DFT results

Formula & Symmetry & Theory & E_above_hull [meV/atom] & Cohesive energy per atom [eV atom⁻¹] & ρ_calc [g/cm3] & ΔEf with SOC [eV atom⁻¹] \\
\hline
Rb3AcPu2O9 & P-3m1, No. 164 & r2SCAN meta-GGA & 56 & 5.19 & 7.19 & -2.730 \\